[r2SCAN, at 300 K with vibrations] Ge2SiO6 (Ibam): volume at 300 K with vibrations by r2SCAN = 15.13 Å³ per atom
[hybrid DFT (HSE06)] CsAgTe2 (C2/m): computed least direct gap = 1.03 eV, computed band gap with spin-orbit coupling = 0.72 eV
[DFT (r2SCAN)] Ti2NiAl3 (10-11) surface (P6_3/mmc): surface energy = 1.99 J/m²
[r2SCAN+rVV10] BiIn2Te3 (Immm), O_{i}: binding energy of one added O atom = 0.96 eV, volume that one added O atom takes up = 9.9 Å³, change of the cell's net moment with one O atom added = 0.00 μB
[DFT (r2SCAN)] Zr5Si4 (P41212), interstitial H: binding energy of one added H atom = 0.47 eV, volume that one added H atom takes up = 0.9 Å³, change of the cell's net moment with one H atom added = 0.00 μB
[RPBE] 1H-CaAlSi (P-6m2): adsorption energy of H by RPBE = -0.45 eV
[derived from HSE06, and from the study of self-trapping (r2SCAN, with the carrier's self-interaction removed), with any spin-orbit correction] monoclinic Li2CO3: computed band gap, with any spin-orbit shift, less the depth of the self-trapped hole's level = 4.74 eV
[hybrid DFT (HSE06)] Cu2MgSiSe3S (Cm): net moment = 0.00 μB per atom
[DFT (r2SCAN)] MoCrB2 (111) surface (Amm2), NSP calculation: surface energy = 2.74 J/m²
[r2SCAN+rVV10] Lu2CoGa3 (P-3m1): largest atomic moment = 1.61 μB, size of the spin polarisation at Fermi level = 0.00 %
[PET-MAD corrected by r2SCAN] Ta3Ru5B2 (P4/mbm), temperature: 1600: difference between the largest and the smallest expansion along the cell's axes, from 300 K to 1600 K, in dynamics under a potential corrected by DFT = 13.6 10⁻⁶/K
[DFT (r2SCAN)] LaAsO4 (I41/a): density = 5.77 g/cm³, energy above competing phases = 8 meV/atom, cohesive energy = 5.60 eV/atom